According to GGA-PBEsol, Rh1 Ru11 (Amm2, #38) (-1.2% biaxial strain parallel to (010)) has an average DOS within approximately ±0.4 eV of the Fermi level of 0.795 states/eV per atom, an energy difference ΔE with respect to the unstrained lattice of 8.730 meV/atom and an average in-plane stress (tensile positive) of -9.039 GPa.

At the GGA-PBE level, WSe3 (P6/mmm) shows an average DOS within approximately ±0.4 eV of the Fermi level of 0.719 states/eV per atom.

At the SCAN level, O4 Ru1 Ta1 (Pmmm, #47) (remark: doubtful: the average over energy may be far from the value at the Fermi level itself, and can even change the other way) shows an average DOS within approximately ±0.4 eV of the Fermi level of 0.508 states/eV per atom.

According to GGA-PBE, Na1 Pd10 Y1 (P6/mmm, #191) (under uniaxial strain of +1.6% in the [0001] direction) has an average DOS within approximately ±0.4 eV of the Fermi level of 0.819 states/eV per atom.

According to GGA-PBEsol, Co (Fm-3m) (no spin) has an average DOS within approximately ±0.4 eV of the Fermi level of 2.163 states/eV per atom and a total energy with respect to the ferromagnetically initialised solution of 129.3 meV per Co atom.

At the GGA-PBEsol level, Ge1 Ru5 Si2 (P2/m, #10) (-3% biaxial strain parallel to (100)) (remark: doubtful: the average over energy may be far from the value at the Fermi level itself, and can even change the other way) shows an average DOS within approximately ±0.4 eV of the Fermi level of 0.721 states/eV per atom.

According to r2SCAN+rVV10, Al4 Fe1 Hg1 O8 (F-43m, #216) (remark: doubtful) has an average DOS within approximately ±0.4 eV of the Fermi level of 0.202 states/eV per atom and a spin polarization P close to the Fermi level of -97.67 %.

According to GGA-PBE, C10 Si8 Sn1 Ta1 (R3m, #160) has an average DOS within approximately ±0.4 eV of the Fermi level of 0.101 states/eV per atom.